{"compound": "tetragonal Cu2MnBr4", "space_group": "I-42m, no. 121", "method": "HSE06", "calculated band gap [eV]": 2.88}
{"compound": "hexagonal Pd2SnTe", "space_group": "P-6m2, no. 187", "method": "HSE06", "calculated band gap [eV]": 0.00}
{"compound": "tetragonal Bi2Cu2HfO4S2", "space_group": "I4/mmm, no. 139", "method": "HSE06", "calculated band gap [eV]": 1.39}
{"compound": "monoclinic Li2CoGeS4", "space_group": "Pc, no. 7", "method": "HSE06", "calculated band gap [eV]": 3.07}
{"compound": "trigonal Ca3P2S8", "space_group": "P-3m1, no. 164", "method": "r²SCAN", "calculated band gap [eV]": 1.75}
{"compound": "monoclinic NpNbO4", "space_group": "C2/c, no. 15", "method": "r²SCAN", "calculated band gap [eV]": 0.76}
{"compound": "trigonal Hf2Zr3N4", "space_group": "P-3m1, no. 164", "method": "HSE06", "calculated band gap [eV]": 0.00}
{"compound": "Ho2O3", "space_group": "Ia-3", "measured": "band gap = 5.42 eV", "method": "HSE06", "remark": "4f levels left out", "calculated band gap [eV]": 5.53}
{"compound": "hexagonal Cs4Li2BiSb", "space_group": "P-6m2, no. 187", "method": "HSE06", "calculated band gap [eV]": 1.01}
{"compound": "HgGa4P4Se", "space_group": "R3m", "method": "GW (G₀W₀@r2SCAN)", "calculated band gap [eV]": 1.75}
{"compound": "Pb(N3)Br", "space_group": "Pnma", "method": "HSE06", "calculated band gap [eV]": 3.51}
{"compound": "orthorhombic ZrCo6Al5", "space_group": "Cmmm, no. 65", "method": "r²SCAN", "calculated band gap [eV]": 0.00}
{"compound": "orthorhombic Sr3SnBr8", "space_group": "C222, no. 21", "method": "r2SCAN+rVV10", "calculated band gap [eV]": 3.70}
{"compound": "tetragonal LiCeOSe", "space_group": "P4/nmm, no. 129", "method": "HSE06", "calculated band gap [eV]": 2.94}
{"compound": "monoclinic Rb2Ac2ZrS6", "space_group": "C2/m, no. 12", "method": "HSE06", "calculated band gap [eV]": 3.26}
{"compound": "rhombohedral Ce5Cm3N8", "space_group": "R-3m, no. 166", "method": "HSE06", "calculated band gap [eV]": 0.00}
{"compound": "monoclinic C6H6N4", "space_group": "P2_1/c, no. 14", "method": "HSE06", "calculated band gap [eV]": 4.61}
{"compound": "Ca2ZrTiN4", "space_group": "P2/m", "method": "HSE06", "calculated band gap [eV]": 1.06}
{"compound": "Eu6OsO12", "space_group": "R-3", "method": "HSE06", "calculated band gap [eV]": 1.13}
{"compound": "monoclinic SrYMnSe4", "space_group": "P2_1/m, no. 11", "method": "HSE06", "calculated band gap [eV]": 0.95}
{"compound": "trigonal TlCaBiI6", "space_group": "P312, no. 149", "method": "HSE06", "calculated band gap [eV]": 2.91}
{"compound": "CaMg14MnO16", "space_group": "P4/mmm", "method": "r2SCAN+U", "calculated band gap [eV]": 3.31}
{"compound": "UAs2", "space_group": "P4/nmm", "measured": "band gap = 0 eV (a metal, no gap)", "method": "HSE06", "calculated band gap [eV]": 0.00}
{"compound": "monoclinic TiCl4·5H2O", "space_group": "C2/c, no. 15", "method": "HSE06", "calculated band gap [eV]": 3.82}